The band of the bend of NH bonded to Hf and N (the lower in wavenumber of 2 such; one mode per cell) at the reacting site after the step O-HfCl3* + Me2NNH2 → O-HfCl2(NHNMe2)* + HCl (earlier: HfCl4 binds at O-H and loses Cl as HCl) on α-cristobalite SiO2(101) with 4.9 single silanols per nm² (1.6 nm² cell) was studied in r2SCAN+rVV10 (remark: the product may have lower forms; less sure, as it couples to atoms that were held), where its assigned motion's contribution to the vibrational band equals 78 %.